DFT results

cubic Lu$_2$MgS$_4$ (space group Fd$\bar{3}$m, No. 227) by r²SCAN -> net spin moment 0.0 μB/atom
orthorhombic YbNiGe (space group Pnma, No. 62) by r²SCAN -> net spin moment 0.0 μB/atom
trigonal Zn$_2$ZrON$_2$ (space group P3m1, No. 156) by HSE06+D3 -> net spin moment 0.0 μB/atom
trigonal NiInAsO$_6$ (space group P$\bar{3}$1c, No. 163) by r2SCAN+rVV10 -> net spin moment 0.0 μB/atom
Rh2CuGe (space group Fm-3m) by r²SCAN -> net spin moment 0.0 μB/atom
V3GaN (space group Cmcm) by r²SCAN (remark: the magnetic order is undecided) -> net spin moment 0.0 μB/atom
tetragonal CsCaAl$_6$Ge$_2$ (space group P4/mmm, No. 123) by PBE -> net spin moment 0.0 μB/atom
ScTiCu4 (space group P4/mmm) by r²SCAN (remark: the magnetic order is undecided) -> net spin moment 0.0 μB/atom
tetragonal Zr$_3$PbH$_5$ (space group P4/nmm, No. 129) by r²SCAN -> net spin moment 0.0 μB/atom
monoclinic YSiCl$_5$ (space group C2/m, No. 12) by r2SCAN+D4 -> net spin moment 0.0 μB/atom
tetragonal Sc$_3$MgRu$_2$ (space group P4/mmm, No. 123) by r²SCAN -> net spin moment 0.0 μB/atom
monoclinic KGaF$_4$ (potassium tetrafluorogallate) (space group P2$_1$/m, No. 11) by r2SCAN+rVV10 -> net spin moment 0.0 μB/atom
ScCo4B4 (space group I41/acd) by r²SCAN -> net spin moment 0.3 μB/atom
RbPd2 (space group Fd-3m) by r2SCAN+rVV10 -> net spin moment 0.0 μB/atom
tetragonal SbOCl (antimony chloride oxide) (space group P4/nmm, No. 129) by r2SCAN+rVV10 -> net spin moment 0.0 μB/atom
monoclinic LiInMo$_2$O$_8$ (lithium indium double molybdate) (space group C2/c, No. 15) by r²SCAN -> net spin moment 0.0 μB/atom
tetragonal BaTa$_2$O$_6$ (barium metatantalate) (space group P4/mmm, No. 123) by r²SCAN -> net spin moment 0.0 μB/atom
triclinic NaSbAsF$_7$ (space group P1, No. 1) by r²SCAN -> net spin moment 0.0 μB/atom
hexagonal SrCuBi (space group P6$_3$/mmc, No. 194) by r2SCAN+rVV10 -> net spin moment 0.0 μB/atom
LaAl2Ge2 (space group I4/mmm) by PBE -> net spin moment 0.0 μB/atom
monoclinic NbAs$_2$ (niobium diarsenide) (space group C2/m, No. 12) by r²SCAN -> net spin moment 0.0 μB/atom
tetragonal NdRhCuGe$_2$ (space group I$\bar{4}$m2, No. 119) by r²SCAN (remark: 4f moments left out) -> net spin moment 0.0 μB/atom
orthorhombic RhTaO$_4$ (space group Cmmm, No. 65) by r²SCAN -> net spin moment 0.0 μB/atom
MgAgAs-type ErNiSb by r²SCAN (remark: 4f moments left out) -> net spin moment 0.0 μB/atom
NaCuTe (space group P63/mmc) by r2SCAN+rVV10 -> net spin moment 0.0 μB/atom
CdAlBSe4 (space group I-4) by r2SCAN+rVV10 -> net spin moment 0.0 μB/atom
NaBaBi (space group P-62m) by r2SCAN+rVV10 -> net spin moment 0.0 μB/atom
trigonal ScHf$_5$As$_6$Se$_{12}$ (space group P31m, No. 157) by r²SCAN -> net spin moment 0.0 μB/atom
C15 ZrCo2 (space group Fd-3m) by r²SCAN -> net spin moment 0.7 μB/atom
monoclinic Cu$_2$ZnGeO$_4$ (space group P2/c, No. 13) by HSE06+D3 -> net spin moment 0.0 μB/atom
cubic TaTc$_2$As (space group Fm$\bar{3}$m, No. 225) by r²SCAN -> net spin moment 0.0 μB/atom
orthorhombic GeSe (germanium(II) selenide) (space group Pmn2$_1$, No. 31) by r2SCAN+D4 -> net spin moment 0.0 μB/atom